Computed values

Task: estimate the LAK with a full core hole on r2SCAN geometries result for an O atom (of a hydroxyl; neighbours Ga at 1.85 Å (which has 4 O), Zn at 2.00 Å (4 O); H at 0.974 Å; 0.97 Å from the defect) at interstitial H (charge +1; as a hydroxyl; nearest metals Ga at 2.4 Å, Zn at 2.5 Å, Ga at 3.2 Å, Ga at 3.3 Å and In at 3.4 Å) in amorphous InGaZnO$_{4}$ quenched at 270 K/ps (convolved with a 1 eV broadening function, energies calibrated on the observed peak of ZnO) (remark: not checked against measurements; a learned potential made the glass).
Answer: O K-edge absorption cross section at the 1st of 2 peaks 1.82 Mb and cross section at the 2nd of 2 maxima in the O K-edge NEXAFS 0.47 Mb

Task: estimate the RPBE ΔSCF on r2SCAN+rVV10 geometries result for a C atom (bonded to 3 H and Zn, and to Mo of the surface) of intact adsorbed ZnMe2 on bare Mo(110) slab (surface coverage 0.89 nm⁻²) (remark: not checked against measurements; at best metastable, as a reacted form is lower).
Answer: ΔBE(C 1s) + Φ(adsorbate-free surface), relative to C coordinated to 3 H and one Zn in gaseous ZnMe2 -1.76 eV

Task: estimate the r2SCAN result for a Zn atom (bonded to 5 O at 2.02 to 2.29 Å) in amorphous In-Zn-O with In:Zn = 1:5 (non-defective cell, melt-quench realization 3) (remark: such values missed their lab check; a learned potential made the glass).
Answer: QCC C_Q for Zn-67 9.7 MHz and EFG asymmetry parameter η 0.34

Task: estimate the r2SCAN with HSE06 band edges result for O on As's site in Al8SbAs7 in F-43m (an ordered alloy, on the 24g site with 4 Al neighbours at a mean 2.47 Å) (remark: this method missed its lab check).
Answer: maximum stable charge state 1 e and lowest stable defect charge state -1 e

Task: estimate the r2SCAN+rVV10 result for Eu-doped, O-deficient tetragonal HfO$_{2}$ (P42/nmc) with Eu on 6.25% of cation sites and compensating vacancies on 1.56% of O sites (fully relaxed Hf$_{30}$Eu$_{2}$O$_{63}$ supercell, one special quasi-random structure) (remark: this method missed its lab check; the tetragonal cell is distorted, and is tetragonal only on average).
Answer: E − E_Pca2_1 30.2 meV per formula unit

Task: estimate the HISS result for Zn on Al's site near the interface of amorphous Al2O3 on amorphous InGaZnO4 (5.0 Å into the amorphous Al2O3 from interface 1, at a site bonded to 5 O) (remark: one site in one model; not converged with the cell's size; the same calculation in HSE06 missed its lab check).
Answer: trap energy E$_{T}$ − E$_{V}$ for the 0/-1 transition, with respect to the a-InGaZnO$_{4}$ valence band 2.38 eV

Task: estimate the r2SCAN result for Mn migration by the vacancy mechanism in Ni3Si in Pm-3m (on Ni's site, paired with a vacancy of Ni, rich limits set by the pure elements or spontaneous vacancies, ignoring other compounds) (remark: this method missed its lab check; an upper bound; diffusion in real samples may be far faster).
Answer: activation energy for diffusion including vacancy formation in the nickel-rich limit 2.66 eV and activation energy for diffusion including vacancy formation in the silicon-rich limit 2.08 eV

Task: estimate the HSE06-D3(BJ)//r2SCAN+rVV10 result for the etch step (*N)2SiCl2 + HCl(g) → (*N)SiCl3 + *NH (HCl breaking the Si-N back bond; once the site has reacted with 1 HCl; the site also has a dative bond to *NH2) on β-phase Si$_{3}$N$_{4}$ (0001) surface functionalized with chlorine at 6.0 atoms/nm² and NH at 6.0 groups/nm² (computational cell spanning 1.50 nm² in the surface plane) (remark: r2SCAN+rVV10 missed its lab check on barriers; a barrierless path may exist; a higher saddle may lie on the way; includes the relief of any strain from the step before; other bonds change too; the saddle covers only a later part of the step; the saddle covers only part of the step).
Answer: reverse barrier 3.23 eV

Task: estimate the r2SCAN result for a Ga atom (bonded to 4 O at 1.83 to 1.91 Å) in amorphous In-Ga-Zn-O (In:Ga:Zn = 2:3:1) (non-defective cell, melt-quench realization 8) (remark: such values missed their lab check; a learned potential made the glass; the sign means little, as η is near 1).
Answer: ⁷¹Ga quadrupole coupling C_Q (eQV_zz/h) 15.9 MHz and EFG asymmetry parameter η 0.94

Q: What does PBEsol on r2SCAN geometries give for La diffusing by the vacancy mechanism in B$_{2}$Ta in P6/mmm (substitutional on the Ta site, paired with V_Ta) (remark: not checked against measurements)?
A: The vacancy–solute binding energy, positive for attraction is -0.01 eV.

Task: estimate the r2SCAN result for Co at the coincidence interface of Mo(110) with Al-terminated α-Al2O3(0001) (most stable site, one solute atom per 0.77 nm², matched at 11:4 surface cells, rotated by 7.1°, Al2O3 strained by 2.4% and -3.9%) (remark: an idealized interface, with no sites tried inside the Al2O3).
Answer: distance from the Co solute to the nearest O atom 2.00 Å, distance from the Co solute to the nearest Mo atom 2.37 Å, distance from the Co solute to the nearest Al atom 2.41 Å, Co solute charge from Bader analysis -0.51 e, Hirshfeld magnetic moment of the Co solute 1.57 Bohr magnetons and site volume of the Co solute from Voronoi tessellation 13.6 Å3

Q: What does HSE06 give for the Ca–Si complex (Ca$_{Hf}$–Si$_{Hf}$) in m-HfO$_{2}$ (charge -1, spin 1/2, about C1 symmetry, nucleus: Ca with 7 O at 2.19 to 2.78 Å, part of the defect, 2.78 Å from the atom with the most spin) (remark: this charge is never the stable one; the isotropic part lacks core polarization)?
A: The ⁴³Ca hyperfine tensor eigenvalue of smallest absolute value is -1.00 MHz, the principal ⁴³Ca hyperfine coupling of middle magnitude is -1.01 MHz and the ⁴³Ca principal hyperfine constant A$_{3}$ (largest in magnitude) is -2.31 MHz.

Q: What does DD-PBE0 on HSE06 geometries give for F on O's site next to F on O's site in HfSiO4 in I41/amd (charge +1, spin 1/2, about C2 symmetry) (remark: this charge is never the stable one)?
A: The total fluorine spin population is 0.22 electrons, the total hafnium spin population is 0.01 electrons, the total oxygen spin population is 0.19 electrons and the total silicon spin population is 0.57 electrons.

Task: estimate the rev-vdW-DF2//r2SCAN+rVV10 result for the reaction N(surface) + O2(g) → 2 O(surface) + 1/2 N2(g) on cubic TaN(100), bare before modification, with each of 7.8 N per nm² replaced by 2 O (simulation cell with a 0.77 nm² cross-section parallel to the surface) (remark: not checked against measurements; a rebuilt layer, which a real surface needn't reach; r2SCAN+rVV10's magnetism here may be an artefact; the slab may be too thin; the starting surface has a lower form).
Answer: cumulative average reaction energy up to this coverage, starting from zero -6.52 eV

Task: estimate the r2SCAN+rVV10//rev-vdW-DF2 result for the reaction Rh(EtCp)(chd)* → Rh(EtCp)* + chd* on Rh(211) precovered with 7.9 NH per nm² (1.78 nm² cell, chd: 1,3-cyclohexadiene) (remark: the same calculation in rev-vdW-DF2 missed its lab check on clean surfaces' barriers; the slab's lower magnetic state isn't used; it binds differently on the clean surface).
Answer: ΔΔE_TS (covered − clean, each vs. gas phase) 3.45 eV

Q: What does HSE06 give for N on O's site near the interface of amorphous Al2O3 on amorphous InGaZn4O7 (2.2 Å into the amorphous InGaZn4O7 from interface 1, at a site bonded to 4 Zn) (remark: one site in one model; this method missed its lab check)?
A: The effective correlation energy U_eff at charge state 0 is 1.07 eV.

Task: estimate the PBEsol on HSE06 geometries result for vanadium (V, which isn't a vacancy) on Ge's site in rutile GeO2 in P42/mnm (charge -1, spin 1, about D2h symmetry, nucleus: V with 6 O at 1.97 Å, part of the defect and with the most spin) (remark: transition-metal guests' couplings missed their lab check; the orbital term is left out, and may be large).
Answer: A$_{iso}$(⁵¹V) -104 MHz and vanadium-51 axial hyperfine parameter b (with A∥ = a + 2b) 34.4 MHz

Task: estimate the r2SCAN+rVV10 result for the band of the bend of OH bonded to Si (mixed with the Si-O stretch of OH bonded to Si; motion of the slab's own bonds; one mode per cell) at the reacting site before the step O-MoCl3(OH)* + H2O → O-MoCl2(OH)2* + HCl (earlier: MoCl5 binds at O-H and loses Cl as HCl, then H2O replaces the grafted group's Cl with OH, releasing HCl) on (101)-oriented alpha-cristobalite SiO$_{2}$ with 4.9 Q3 Si-OH surface sites per nm² (cell covering 1.6 square nanometres) (remark: such values missed their lab check in r2SCAN+rVV10).
Answer: band position (harmonic approximation) 986 cm^-1

Task: estimate the r2SCAN+rVV10 result for an interstitial Ag atom in BiSbTe$_{3}$ in P2/m (chemically ordered alloy).
Answer: Bader charge on Ag for defect charge state q = +1 0.21 e

Q: What does HSE06 give for Se_N at a two-Si-backed N dangling-bond site near the interface of Si$_{3}$N$_{4}$ with the polar faces of GaN (interface 2, GaN (000-1) (N face)/amorphous Si$_{3}$N$_{4}$, d = 2.5 Å into the Si$_{3}$N$_{4}$) (remark: one site in one model)?
A: The net spin moment, q = +1 is 1 Bohr magnetons, the Se–Si bond length, the shortest bond of the Se atom, in charge state +1 is 2.213 Å, the IAO partial charge on Se (charge state +1) is -0.19 e and the Hirshfeld spin moment of the Se atom carrying the most spin, charge state +1 is 0.57 Bohr magnetons.

Q: What does PBE0-D3(BJ)//ωB97X-D3(BJ) give for the product complex of the gas-phase ligand exchange Ir(acac)(cod) + BCl3 → Ir(cod)Cl + BCl2OC(CH3)(CHC(CH3)(O)) (singlet; acac: acetylacetonate, cod: 1,5-cyclooctadiene) (remark: not checked against measurements)?
A: The 298 K enthalpy referenced to the isolated reactants is -141.8 kJ mol⁻¹.

Q: What does RPBE//rev-vdW-DF2 give for SiH$_{2}$Cl$_{2}$* → SiH$_{2}$Cl* + Cl* on Co/Si-terminated CoSi(100) with 3.4 preadsorbed CH$_{2}$CHCH$_{2}$ per nm² (1.17 nm² of surface per periodic cell) (remark: the saddle has no imaginary mode on a rigid slab; the layer rearranges into a higher form than its reference, and a lower one may exist)?
A: The apparent activation energy relative to the gas-phase reactant is 1.06 eV and the ΔΔE_TS (covered − clean, each vs. gas phase) is 1.40 eV.

Task: estimate the LAK on r2SCAN geometries result for a Zn atom (bonded to 4 O; to 5 O without the defect; 2.93 Å from the defect) at interstitial H (charge -1; as a hydroxyl; nearest metals Zn at 2.3 Å, Zn at 2.4 Å, Zn at 2.5 Å, In at 2.9 Å and Zn at 2.9 Å) in amorphous In-Ga-Zn oxide (In:Ga:Zn = 5:1:6) (remark: such values missed their lab check; a learned potential made the glass; it may ionize in a larger cell; metals trap two of the electrons, and in HSE06 such forms are almost never as stable as charge +1; includes a lasting rearrangement of the glass).
Answer: QCC C_Q for Zn-67 37.9 MHz

Q: What does r2SCAN give for a Zn atom (bonded to 4 O; 2.94 Å from the defect) at interstitial H (charge -1; as a hydroxyl; nearest metals Zn at 2.4 Å, Ga at 2.4 Å, Zn at 2.5 Å, Zn at 2.7 Å and Zn at 2.7 Å) in amorphous Ga-Zn-O with Ga:Zn = 1:5 (remark: not checked against measurements; a learned potential made the glass; metals trap two of the electrons, and in HSE06 such forms are almost never as stable as charge +1; includes a lasting rearrangement of the glass; without the cell's charged background, about 0.2 eV higher per unit of positive charge; with the core hole its sign may differ)?
A: The initial-state zinc 1s core-electron binding energy minus its mean value in the film without defects is 0.36 eV and the initial-state Zn 1s core-level binding energy shift relative to the same atom in the defect-free structure is 0.08 eV.

Task: estimate the HSE06 on r2SCAN geometries result for an O atom (bonded to 2 In and 1 Ga at 1.84 to 2.12 Å) in amorphous In-Ga-Zn-O (In:Ga:Zn = 10:1:1) (non-defective cell, melt-quench realization 5) (remark: such values missed their lab check; a learned potential made the glass).
Answer: ¹⁷O NMR quadrupolar coupling parameter C_Q 5.63 MHz

Q: What does a mean-field microkinetic model on rev-vdW-DF2 (worse than guessing on published processes) give for thermal ALD of MoSi2 on Mo/Si-terminated tetragonal MoSi2(110) from Mo(N(CH3)2)4, then SiH4, then H2 (doses: 10 Pa for 2 s then 100 Pa for 10 s then 100 Pa for 10 s, with 5 s purges) (remark: this model missed its lab check; growth from the precursor alone may be false; the model has no sink for the precursor's carbon, so any that stays limits growth; unlimited, CVD-like growth from an endless supply of gas, with solid C favoured; the amount may depend on the film's assumed reach; the precursor alone deposits more if its residues can form a compound)?
A: The net Mo GPC at 400 °C is 100 atoms/nm² and the net Si GPC at 400 °C is 200 atoms/nm².

Task: estimate the r2SCAN-D4//ωB97X-D3(BJ) result for the protolytic ligand substitution of WCl$_{6}$(g) with (CH$_{3}$)$_{3}$CNH$_{2}$(g) that produces W((CH$_{3}$)$_{3}$CNH)Cl$_{5}$(g) and releases HCl(g) (remark: the same calculation in ωB97M-V missed its lab check on activation energies).
Answer: 298 K activation enthalpy for the singlet channel measured from the separated-reactant asymptote 82.7 kJ mol⁻¹

Q: What does LDA give for a perovskite (SrZrO$_{3}$)_8 cell with 1 O missing and In occupying 2 of the Zr positions (lowest-energy configuration found, zero stress, space group Pm, pseudocubic axes with a ≤ b ≤ c) (remark: not checked against measurements; includes local shifts around the defects)?
A: The average polar displacement of Zr along a is 0.000 Å, the mean polar displacement Δ_Zr along b is 0.023 Å, the average polar displacement of Zr along c is 0.024 Å and the ionic polarization calculated from formal charges is 3.0 μC cm⁻².

Q: What does LAK on r2SCAN geometries give for an O atom (neighbours In at 2.12 Å (which has 5 O), In at 2.13 Å (5 O), Ga at 2.20 Å (5 O), In at 2.38 Å (6 O); 2.22 Å from the defect) at an O vacancy (charge +2; the missing O was bonded to 4 In; nearest metals In at 2.2 Å, In at 2.3 Å, In at 2.3 Å, In at 2.5 Å and In at 3.6 Å) in amorphous In-Ga oxide (In:Ga = 2:1) (remark: such values missed their lab check; a learned potential made the glass)?
A: The ¹⁷O NMR quadrupolar coupling parameter C_Q is -2.75 MHz and the EFG asymmetry parameter η is 0.40.

Task: estimate the r2SCAN+rVV10 result for the reaction Si-H* + ZrCp(NMe2)3 → Si-Zr(C5H5)(NMe2)2* + HNMe2 (ligand exchange on a hydrogen-ended surface) on Si$_{0.5}$Ge$_{0.5}$(100)(2×1)-H with all dimer atoms singly H-terminated (cell cross-section 1.22 nm² parallel to the surface) (remark: not checked against measurements; one random arrangement of the alloy).
Answer: energy of adsorption before reaction, with negative values for bound states -0.67 eV, reaction energy from separated reactants to separated products -0.28 eV, energy change from separated reactants to products still adsorbed on the surface -0.72 eV and product desorption energy 0.44 eV

Task: estimate the PBEsol result for the band of the Ge-C stretch of CH3 bonded to Ge (one mode per cell) at the reacting site before the step CH3* + H* → CH4(g) (at two bonded surface atoms (Ge-CH3 and Ge-H)) on otherwise H-covered Si(110) (1.3 nm² cell).
Answer: band position (harmonic approximation) 558 cm^-1

Task: estimate the optB88-vdW//rev-vdW-DF2 result for the reaction C2H6* → 2 CH3* on Al/Cu-terminated η2-CuAl(001) (axes b < c < a) (remark: not checked against measurements).
Answer: Δ$_{r}$E for separately adsorbed species -0.60 eV